Calculated properties

Q: What does rev-vdW-DF2 give for the band of the Si-H stretch of SiH bonded to two N and O (one mode per cell) at the reacting site after the step Hf-O-H* + SiH(NMe2)3 → Hf-O-SiH(NMe2)2* + HNMe2 (earlier: HfCl4 binds at O-H and loses Cl as HCl, then H2O replaces the grafted group's Cl with OH, releasing HCl (three times)) on α-cristobalite SiO2(101) with 4.9 single silanols per nm² (1.6 nm² cell) (remark: not checked against measurements; the product may have lower forms)?
A: The infrared intensity (per cell, field normal to the surface) is 50 km/mol.

Q: What does rev-vdW-DF2 give for the band of the bend of NH bonded to two Si (the lower in wavenumber of 2 such; one mode per cell) at the reacting site before the step N-H* + Ru(EtCp)(dmpd) → N-Ru(EtCp)* + Hdmpd (dmpd = 2,4-dimethylpentadienyl) on β-Si3N4(0001) with 6.0 NH2 and 6.0 NH per nm² (1.5 nm² cell) (remark: not checked against measurements; less sure, as it couples to atoms that were held)?
A: The infrared intensity (per cell, field normal to the surface) is 0.0 km/mol.

Q: What does r2SCAN+rVV10 give for the band of the scissor of SnH2 bonded to Ge (one mode per cell) at the reacting site after the step SnH4(g) → SnH3* + H* (at neighbouring atoms of two dimers in one row (bare Si and bare Ge)) on adsorbate-free Si(001)-(2x1) (cell covering 2.4 square nanometres) (remark: not checked against measurements; the product may have lower forms)?
A: The infrared intensity (per cell, field normal to the surface) is 62 km/mol.

Q: What does rev-vdW-DF2 give for the band of the antisymmetric deformation of CH3 bonded to C (the higher in wavenumber of 2 such; 3 modes per cell) at the reacting site after the step ZnEt2 → ZnEt* + Et* on adsorbate-free Rh(111) (cell covering 1.0 square nanometres) (remark: not checked against measurements; the product may have lower forms)?
A: The infrared intensity (per cell, field normal to the surface) is 0.4 km/mol.

Task: estimate the DFT-PBEsol result for the band of the bend of GeH bonded to three Ge (2 modes per cell) at the reacting site after the step SiH4(g) → SiH3* + H* (at the two atoms of one dimer (bare Ge and bare Ge)) on (001) face of germanium (2×1 structure, rest of the surface covered with Cl) (cell covering 2.6 square nanometres) (remark: not checked against measurements; the product may have lower forms).
Answer: infrared intensity (per cell, field normal to the surface) 0.3 km/mol

Task: estimate the rev-vdW-DF2 result for the band of the bend of NH bonded to Al and Hf (mixed with the antisymmetric Al-N stretch of NH bonded to three Al; the lower in wavenumber of 2 such; one mode per cell) at the reacting site after the step N-H* + Hf(NEtMe)4 → N-Hf(NEtMe)3* + HNEtMe on AlN(10-10), with one NH2 on each top Al and one H on each top N (0.9 nm² cell) (remark: not checked against measurements; the product may have lower forms).
Answer: infrared intensity (per cell, field normal to the surface) 3.1 km/mol

Task: estimate the rev-vdW-DF2 result for the band of the bend of OH bonded to Ga and In (mixed with the Si-O stretch of O bonded to Ga and Si; the higher in wavenumber of 2 such; one mode per cell) at the reacting site after the step O-SiH2(NHtBu)* + H2O → O-SiH2(OH)* + tBuNH2 (earlier: SiH2(NHtBu)2 binds at O-H and loses NHtBu as tBuNH2) on a-InGaZnO4 (6.9 OH/nm²) (cell covering 1.2 square nanometres) (remark: not checked against measurements; one small patch, and a learned potential made the glass; the product may have lower forms).
Answer: infrared intensity (per cell, field normal to the surface) 21 km/mol

Q: What does DFT-PBEsol give for the band of the up-and-down vibration of H bonded to three Ru (one mode per cell) at the reacting site before the step NMe2* + H* → HNMe2 (earlier: HNMe2 dissociates at a bond to H) on adsorbate-free Ru(0001) (cell covering 1.0 square nanometres) (remark: not checked against measurements)?
A: The infrared intensity (per cell, field normal to the surface) is 0.1 km/mol.